{"formula": "rearranged form of bare monoclinic HfO2(001), after replacing 11.4 O per nm² by S", "case": "reaction O(surface) + H2S(g) → S(surface) + H2O(g), lateral cell area of 1.05 nm²", "xc": "RPBE//r2SCAN+rVV10", "remark": "not checked against measurements; a rebuilt layer, which a real surface needn't reach", "mean ΔE_rxn from zero up to this coverage [eV]": 0.50, "mean energy change of the reaction on going from 8.5 nm⁻² to this coverage [eV]": 0.83}
{"formula": "pyrite-type osmium dioxide", "case": "r2SCAN lattice parameters and atomic positions", "xc": "r2SCAN + spin-orbit coupling + Boltzmann transport with a constant mean free path", "remark": "not checked against measurements", "transverse orbital magnetoresistance Δρ/ρ at Bλ = 100 T nm (averaged over three axes) [%]": 1.5, "transverse orbital magnetoresistance Δρ/ρ at Bλ = 1000 T nm (averaged over three axes) [%]": 50, "relative resistivity change from orbital motion in a longitudinal magnetic field, averaged over three axes at Bℓ = 100 T nm [%]": 0.94, "relative resistivity change from orbital motion in a longitudinal magnetic field, averaged over three axes at Bℓ = 1000 T nm [%]": 31}
{"formula": "an isolated pair of neutral Cr and Kr atoms", "case": "lowest electronic state found, relative to the separate atoms", "xc": "scalar-relativistic MP2", "remark": "not checked against measurements", "E_int at R = 0.4 Å [eV]": 2789.5, "E_int at R = 0.45 Å [eV]": 1965.4, "E_int at R = 0.5 Å [eV]": 1433.9, "E_int at R = 0.6 Å [eV]": 824.4, "E_int at R = 0.7 Å [eV]": 498.7, "E_int at R = 0.8 Å [eV]": 307.3}
{"formula": "an antiparallel bilayer of MgCl2 on H-MoTe2 midway between AbA BaC and AbA CbA stacking", "case": "sites lettered from the bottom, anions in capitals, strained to a common lattice", "xc": "HSE06-D3(BJ) on r2SCAN+rVV10 geometries", "remark": "not checked against measurements; sensitive to the layer spacing, which this method didn't relax", "ΔE_tot w.r.t. AbA BaC stacking [meV per unit cell]": 19.69}
{"formula": "low-density amorphous structure of InGaZnO4 at 5.53 grams per cubic centimetre", "case": "Ga atom (bonded to 4 O at 1.83 to 1.86 Å), melt-quench model no. 3, without defects", "xc": "LAK on r2SCAN geometries", "remark": "such values missed their lab check; a learned potential made the glass", "C_Q (e²qQ/h) of ⁷¹Ga [MHz]": 16.3}
{"formula": "the gas-phase dissociative ionization e⁻ + NiCl2(OH2) → NiCl2⁺ + H2O + 2 e⁻", "xc": "r2SCAN-D4//ωB97X-D3(BJ)", "remark": "not checked against measurements; a ground state's spin is unsure", "reaction threshold energy from thermochemistry at 0 K [eV]": 12.07}
{"formula": "reaction Si(CH3)(OCH(CH2N(CH3)2)(CH3))* → dmap* + SiCH3* on Cu(111)", "case": "dmap: 1-dimethylamino-2-propoxide", "xc": "harmonic transition-state theory on RPBE//rev-vdW-DF2", "log10 k_f(200 °C) in s⁻¹": -1.9, "log10 k_f(300 °C) in s⁻¹": 0.7, "log10 k_f(400 °C) in s⁻¹": 2.5, "300 °C reverse rate constant per site at unit coverages, log10(k/s⁻¹)": 7.1}
{"formula": "cubic yttrium oxide", "sg": "Ia-3", "case": "vacancy on the Y sublattice (V_Y), charge +2, spin 3/2, on the Y site with 6 O at a mean 2.28 Å, about C2 symmetry, nucleus: Y with 6 O at 2.23 to 2.32 Å, 2.28 Å from the atom with the most spin, mean of 2 alike", "xc": "PBEsol on HSE06 geometries", "remark": "the state is in doubt; the ground state is unsure; the isotropic part lacks core polarization", "⁸⁹Y isotropic hyperfine coupling constant [MHz]": 1.65, "Y-89 axial HFCC b (A∥ = a_iso + 2b) [MHz]": -0.29}
{"formula": "Ga-Zn-O in the amorphous phase (Ga:Zn at. ratio 1:2)", "case": "Zn atom (bonded to 4 O; 3.95 Å from the defect) at an O vacancy holding two H (charge 0; as two H on metals; the missing O was bonded to 2 Ga and 1 Zn; nearest metals Ga at 1.8 Å, Zn at 2.0 Å, Zn at 2.5 Å, Zn at 2.6 Å and Zn at 3.5 Å)", "xc": "r²SCAN", "remark": "such values missed their lab check; a learned potential made the glass; includes a lasting rearrangement of the glass", "⁶⁷Zn quadrupole coupling C_Q (eQV_zz/h) [MHz]": 19.4, "quadrupolar asymmetry parameter η_Q": 0.53}
{"formula": "monoclinic zirconia", "sg": "P2_1/c", "case": "interstitial N (N_i)", "xc": "HSE06", "remark": "a lower state may be missing; the host's gap may be too narrow; this method missed its lab check", "ε(+2/+3) − E_v [eV]": 1.23, "E_c − ε(+2/+3) [eV]": 4.04, "ε(+1/+2) − E_v [eV]": 2.15, "E_c − ε(+1/+2) [eV]": 3.11, "ε(-1/+1) − E_v [eV]": 2.56, "E_c − ε(-1/+1) [eV]": 2.70}
{"formula": "Si(111) terminated with one H per outermost Si atom", "case": "etch step (*Si)3SiF + HCl(g) → (*Si)2SiClF + *SiH (HCl breaking the Si-Si back bond), lateral cell area of 1.15 nm²", "xc": "r2SCAN+rVV10", "silicon-chlorine distance in the transition-state geometry, for the bond that forms [Å]": 2.73, "silicon-hydrogen distance in the transition-state geometry, for the bond that forms [Å]": 1.72, "r(Cl-H) at the TS, bond broken [Å]": 1.85, "Si–Si distance at the saddle point, bond broken by the reaction [Å]": 2.76, "lower bound on the magnitude of the transition-state imaginary frequency [1/cm]": 524}
{"formula": "O-transfer step from adsorbed MoO2Br2 to the Mo(321) surface, MoO2Br2* → MoOBr2* + O*", "xc": "harmonic transition-state theory on RPBE//rev-vdW-DF2", "remark": "it probably has a faster way to split; further bonds break past the saddle", "log10 k_f(200 °C) in s⁻¹": 10.6, "log10 k_f(300 °C) in s⁻¹": 11.0, "log10 k_f(400 °C) in s⁻¹": 11.3, "log10 of the reactive sticking coefficient at 300 °C": 0.0}
{"formula": "surface-fluorinated α-Al2O3(0001), 15.3 F nm⁻²", "case": "ligand transfer F* + Hacac → acac* + HF, which hands acac to a top Al atom (originally bonded to 3 O and 3 F), lateral cell area of 1.37 nm²", "xc": "ωB97M-V//r2SCAN+rVV10", "remark": "r2SCAN+rVV10 missed its lab check on barriers; a higher saddle may lie on the way; a lower path may exist; a surface atom is also pulled from its site; the product has a lower form; the saddle may be that of another motion", "max_(i<j) (E_j − E_i) along the reaction path, including desorption [eV]": 2.86}
{"formula": "single cobalt atom on the (0001) face of ruthenium", "xc": "RPBE", "remark": "the same calculation in r2SCAN+rVV10 missed its lab check on metal adatoms", "adatom adsorption energy, E_ads = E(slab+atom) − E(slab) − E(atom) [eV]": -3.540}
{"formula": "surface reaction H2O_ads + Cl_ads → HCl_ads + OH_ads on Si-terminated tetragonal MoSi2(112)", "xc": "harmonic transition-state theory on r2SCAN+rVV10//rev-vdW-DF2", "remark": "the same calculation in rev-vdW-DF2 missed its lab check on barriers", "300 °C reverse rate constant per site at unit coverages, log10(k/s⁻¹)": 12.1}
{"formula": "amorphous mixed oxide of indium, gallium and zinc in the atomic proportions 4:1:1", "case": "O atom (neighbours Ga at 1.87 Å (which has 5 O), In at 2.08 Å (6 O), In at 2.14 Å (5 O); 2.56 Å from the defect) at an O vacancy (charge 0; the missing O was bonded to 3 In and 1 Zn; nearest metals In at 1.7 Å, In at 2.1 Å, Zn at 2.3 Å, In at 2.4 Å and Zn at 3.3 Å)", "xc": "HSE06 on r2SCAN geometries", "remark": "such values missed their lab check; a learned potential made the glass; it may ionize in a larger cell", "¹⁷O quadrupole coupling constant (C_Q) [MHz]": 5.00, "quadrupolar asymmetry parameter η_Q": 0.74}
{"formula": "wurtzite-type GaN with dysprosium substituted on 8.33% of the cation sites", "case": "stress-free, one Ga44Dy4N48 SQS, homogeneous ferroelectric reversal along the path through the layered-hexagonal nonpolar reference", "xc": "r2SCAN+rVV10", "remark": "this method missed its lab check; real films switch at far lower fields", "intrinsic coercive field from max. dE/dP along the path, forward switching [MV/cm]": 36.3, "intrinsic coercive field from the maximum slope of the switching path, backward [MV/cm]": 36.4}
{"formula": "Si0.5Ge0.5(100)-(2×1), one H on each dimer atom, with 3.3 H nm⁻² subsequently substituted by Br", "case": "lateral cell area of 1.23 nm²", "xc": "r2SCAN+rVV10", "remark": "one random arrangement of the alloy", "broken back-bond count per simulation cell": 0.0}
{"formula": "β-phase Ga2O3 (C2/m) at a doping level of 1.6×10²¹ cm⁻³ (Mo substituting for 4.17% of the Ga atoms)", "case": "ordered neutral dopants, site CN = 6 (O neighbors), undoped-host lattice (r2SCAN), w/o SOC", "xc": "HSE06 on r2SCAN geometries", "remark": "not checked against measurements", "mean energy of the majority-spin Mo d level in the conduction band (above the valence band edge) [eV]": 7.76, "bottom of the majority-spin Mo d level in the conduction band (above the valence band edge) [eV]": 7.67, "top of the majority-spin Mo d level in the conduction band (above the valence band edge) [eV]": 7.84, "filling of the majority-spin Mo d level in the conduction band [%]": 0.0, "share on Mo of the majority-spin Mo d level in the conduction band [%]": 36}
{"formula": "α-quartz silica", "sg": "P3_221", "case": "As–H complex (As_Si–H_i), overall spin moment 1 μB when the defect charge is +1, 0 μB when it is 0, metastable arrangement when it is 0", "xc": "r²SCAN", "remark": "one charge is never the lowest (negative U); such barriers missed their lab check, and real ones can be far lower", "classical electron-capture energy barrier from the crossing of the configuration-coordinate curves, initial charge +1 [eV]": 2.12, "nonradiative electron capture barrier in the Marcus approximation, charge state +1 before capture [eV]": 2.32, "E_b,p (classical, CC diagram, q = 0 before capture) [eV]": 0.00, "Marcus barrier height for hole trapping at the defect with charge 0 [eV]": 0.00}
{"formula": "monoclinic (P21/c) Hf0.5Zr0.5O2 with Sc on 6.25% of the cation sites and compensating vacancies on 1.56% of the O sites", "case": "clamped to the polar phase's (001) plane at +3% biaxial strain, in its own lowest orientation, one quasi-random Hf15Zr15Sc2O63 cell", "xc": "HSE06 on r2SCAN+rVV10 geometries", "remark": "not checked against measurements", "shift of the highest occupied level from its position in the polar Pca2_1 film, using anion alignment [eV]": 0.06, "CBM relative to the polar Pca21 film's CBM, anion-aligned [eV]": 0.11}
{"formula": "amorphous mixed oxide of indium, gallium and zinc in the atomic proportions 1:3:2", "case": "Zn atom (with a share of the trapped electrons; neighbours O at 1.95, 2.08 and 2.08 Å; nearest metal Ga at 2.38 Å; 2.48 Å from the defect) at interstitial H (charge -1; as a hydroxyl; nearest metals Zn at 2.4 Å, Zn at 2.5 Å, Ga at 2.5 Å, Zn at 2.8 Å and In at 3.1 Å)", "xc": "r²SCAN", "remark": "such values missed their lab check; a learned potential made the glass; metals trap two of the electrons, and in HSE06 such forms are almost never as stable as charge +1; includes a lasting rearrangement of the glass", "⁶⁷Zn quadrupole coupling C_Q (eQV_zz/h) [MHz]": 35.1, "quadrupolar asymmetry parameter η_Q": 0.13}
{"formula": "gas-phase ion-pair formation e⁻ + Et2S2 → CH3CHSSCH2CH3⁺ + H⁻ + e⁻", "case": "parent molecule: diethyl disulfide", "xc": "r2SCAN-D4//ωB97X-D3(BJ)", "remark": "not checked against measurements", "reaction threshold energy from thermochemistry at 0 K [eV]": 9.51}
{"formula": "Ga-Zn-O in the amorphous phase (Ga:Zn at. ratio 5:1)", "case": "O atom (of a hydroxyl; neighbours Ga at 1.88 Å (which has 4 O), Ga at 2.00 Å (5 O); H at 0.975 Å; 0.97 Å from the defect) at interstitial H (charge -1; as a hydroxyl; nearest metals Ga at 2.4 Å, Ga at 2.6 Å, Ga at 2.6 Å, Ga at 2.8 Å and Zn at 2.8 Å)", "xc": "LAK on r2SCAN geometries", "remark": "such values missed their lab check; a learned potential made the glass; it may ionize in a larger cell; metals trap two of the electrons, and in HSE06 such forms are almost never as stable as charge +1; includes a lasting rearrangement of the glass", "¹⁷O quadrupole coupling constant (C_Q) [MHz]": 6.91, "quadrupolar asymmetry parameter η_Q": 0.73}
{"formula": "the gas-phase reaction Ru(cyclo[CHCHCHCHN])(EtCp) + SiF(OSiH3)3 → Ru(EtCp)F + Si(OSiH3)3(cyclo[NCHCHCHCH])", "case": "second reactant: a molecular model of a fluoride; surface modeled: silica", "xc": "PBE0-D3(BJ)//ωB97X-D3(BJ)", "remark": "not checked against measurements", "Δ_rH(298 K) [kJ/mol]": 232.3}
{"formula": "amorphous In-Ga-Zn oxide (In:Ga:Zn = 2:1:2)", "case": "O atom (bonded to 2 In and 2 Ga at 1.95 to 2.31 Å), defect-free, quenched sample 1", "xc": "r2SCAN with semicore states", "remark": "such values missed their lab check; a learned potential made the glass; the sign means little, as η is near 1", "¹⁷O quadrupole coupling constant (C_Q) [MHz]": 1.83}
{"formula": "[Ga(H2O)6]^3+ + C4H5NO4^2- = [Ga(C4H5NO4)(H2O)3]^+ + 3 H2O (aqueous)", "case": "ligand, in any protonation state: L-aspartate", "xc": "ωB97M-V/SMD//B3LYP-D4 with 12 explicit outer waters plus a DLPNO-CCSD(T) correction found without them", "remark": "the same calculation in ωB97M-V/SMD missed its lab check; the method's mean absolute error on like measurements is 2.3 log units", "log10 of the stability constant at 25 °C": 18.3}
{"formula": "m-ZrO2 (space group P21/c) with substitutional Gd at 6.25% and Si at 3.12% of cation sites plus charge-compensating vacancies at 1.56% of O sites", "case": "σ = 0, single SQS configuration, Zr29Gd2SiO63", "xc": "r²SCAN", "remark": "not checked against measurements", "total energy relative to the ferroelectric orthorhombic phase (Pca21) [meV per formula unit]": -36.0}
{"formula": "gas-phase reaction Cr(C6H6)(CO)3 → Cr(CO)3 + C6H6", "xc": "ωB97M(2)//PBE0-D3(BJ)", "remark": "not checked against measurements; far from the other functionals; a ground state's spin is unsure", "bond dissociation enthalpy, ΔH_298 [kJ/mol]": 442.3}
{"formula": "sinoite (disilicon dinitride oxide)", "case": "Nb substituting for Si (Nb_Si)", "xc": "DD-RSH-CAM", "remark": "this method missed its lab check", "most positive stable charge state [e]": 1}
{"formula": "AbA-CbC-stacked antiparallel bilayer with MoSe2 on top of WSe2", "case": "sites lettered from the bottom, anions in capitals, strained to a common lattice, doped by two symmetric gates, carriers at 300 K, atoms held fixed, steps are vacuum above minus below, each extrapolated to the plane midway between the outermost atoms", "xc": "rev-vdW-DF2", "remark": "the same calculation in r2SCAN+rVV10 missed its lab check", "electrostatic potential step Δφ at a 2D hole density of 3×10¹³ cm⁻² [mV]": -111.0, "electrostatic potential step Δφ at a 2D hole density of 1×10¹³ cm⁻² [mV]": -70.4, "electrostatic potential step Δφ at a 2D hole density of 0.3×10¹³ cm⁻² [mV]": -49.9, "built-in potential step without free carriers [mV]": -38.9, "potential jump when doped with 0.3×10¹³ e⁻/cm² [mV]": -52.5, "potential jump when doped with 1×10¹³ e⁻/cm² [mV]": -80.4}
{"formula": "the gas-phase dissociation Htfac⁻ → CF3C(OH)CHC(O)CH2⁻ (rearranged) + H", "case": "parent molecule: trifluoroacetylacetone (enol)", "xc": "ωB97M-V//ωB97X-D3(BJ)", "remark": "not checked against measurements", "reaction energy for dissociation at 0 K [eV]": 1.89}